With rMGGAC, we obtain for triclinic As₄O₂SeS₃ (space group P1) an orientationally averaged effective hole mass (harmonic average) of 0.680 m₀.

Calculations on ScPt2Zn3 (space group P6/mmm) (+0.5% biaxial strain in the (0001) plane) with PBEsol yield a theoretical E_gap of 0.00 eV.

With MACE-MPA-0 (machine-learned potential), we obtain for monoclinic Ta₁₀NiPt (space group C2/m) (remark: doubtful: the cell and its end members may not have kept one structure) a mixing enthalpy with respect to Cmmm Ta₅Pt and Cmmm Ta₅Ni of 2.594 meV per atom.

Calculations on La3CuSnSe7 (space group P63) (+1.2% biaxial strain in the (0001) plane) with HSE06 yield a theoretical Eg^dir of 2.368 eV.

With PBEsol, we obtain for orthorhombic Ca₂MgVO₄ (space group Cmmm) (remark: not the ground state) a G_Hill of 88.91 GPa, a Young's modulus (Voigt–Reuss–Hill average) of 219.9 GPa, a highest Γ-point phonon frequency of the simulation cell of 551.9 1/cm, a largest on-site spin moment of 2.373 μ_B, a mixing enthalpy with respect to Cmmm Mg₃VO₄ and Cmmm Ca₃VO₄ of 100.4 meV per atom and a νH of 0.237.

With PBEsol, we obtain for Nb2CoNi3Si4 (space group C222) a theoretical E_gap of 0.00 eV.

Calculations on Rb2AgIrCl6 (space group P-3m1) with LDA (remark: doubtful: it includes the strain energy of another functional's geometry) yield a ΔHf of -1.24 eV atom⁻¹.

Calculations on rhombohedral Ti₂GaN (space group R-3m) (under 10 GPa) with r²SCAN yield an atomic volume of 12.3 Å^3/atom.

With PBEsol, we obtain for SrAu2ZnGa (space group I-4m2) a density of states N(E) averaged over approximately EF ± 0.2 eV of 0.463 states/eV per atom, a G_Hill of 16.06 GPa, a Young's modulus (Voigt–Reuss–Hill average) of 45.04 GPa, a C11 of 90.41 GPa, a C12 of 62.52 GPa and a C13 of 73.68 GPa.

With r²SCAN, we obtain for orthorhombic Y₂MnRu₃Si₄ (space group C222) an average distance from Ru to its 4 nearest neighbors of 2.368 angstrom.

Calculations on monoclinic silica (SiO₂) (space group C2/m) with HSE06 yield a theoretical E_gap of 8.13 eV. Experimentally, SiO2 (amorphous) has a band gap of 8.9 eV (approximate).

Calculations on monoclinic Al₄Si₃GeP₄ (space group Cm) with PBEsol yield a Vickers hardness HV from an empirical formula of 7.265 GPa, a longitudinal wave speed cL in a polycrystal of 7.574 km s⁻¹, a transverse sound velocity vt of the polycrystalline aggregate of 4.298 km s⁻¹ and an elastic Debye temperature θD of 518.6 K.

Calculations on rhombohedral ScIn₂AlN₄ (space group R3m) (biaxially strained by +2% in the (0001) plane) with r²SCAN yield a theoretical E_gap of 1.89 eV.

With PBEsol, we obtain for In4GaAl3As8 (space group I-4m2) an orientationally averaged effective hole mass (harmonic average) of 0.075 m₀, a G_Hill of 32.46 GPa, a Young's modulus (Voigt–Reuss–Hill average) of 83.15 GPa, a C11 of 113.5 GPa and a C12 of 28.16 GPa.

With HSE12s, we obtain for Ta4W (space group I4/m) a density of states N(E) averaged over approximately EF ± 0.2 eV of 0.820 states/eV per atom.

With PBEsol, we obtain for monoclinic Zn₂Cd₂Se₃Te (space group Pm) (remark: without LO-TO splitting) a highest Γ-point phonon frequency of 203 1/cm.

With N12, we obtain for MgLaCuAu (space group R3m) a density of states N(E) averaged over approximately EF ± 0.2 eV of 0.719 states/eV per atom and a mean Fermi velocity ⟨vF⟩ of 4.569 10⁵ m/s.

With AM05, we obtain for eta-AuSn₄ (space group Ccce) (biaxially strained by +1.6% in the (001) plane) a density of states N(E) averaged over approximately EF ± 0.2 eV of 0.460 states/eV per atom, a strain-induced change in total energy of 3.753 meV per atom and an average in-plane normal stress (+ tensile, − compressive) of 1.360 GPa.

Calculations on triclinic In₆N₂P₂SbAs (space group P1) with r²SCAN yield a lowest ω_opt(Γ) (< 0 if imaginary) of 49.96 1/cm.

Calculations on Ta3NbN2 (space group P3m1) with WC yield a density of states N(E) averaged over approximately EF ± 0.2 eV of 0.385 states/eV per atom.

With MACE-MPA-0 (machine-learned potential), we obtain for monoclinic HgMgZn₂SeTe₃ (space group Pm) a transverse sound velocity vt of the polycrystalline aggregate of 1.738 km s⁻¹ and an elastic Debye temperature θD of 184.4 K.

Calculations on trigonal ordered In₀.₅Al₀.₅Sb (space group P3m1) with HSE12s yield a theoretical Eg^dir of 1.057 eV.

Calculations on monoclinic Bi₄Se₄I₃Cl (space group Cm) with PBEsol+D3(BJ) (remark: doubtful: it includes the strain energy of another functional's geometry) yield a ΔHf of -0.60 eV atom⁻¹.

With MS-B86bl, we obtain for tetragonal ordered Zr₂Ge₀.₅Si₀.₅ (space group I422) an atomic volume of 19.7 Å^3/atom.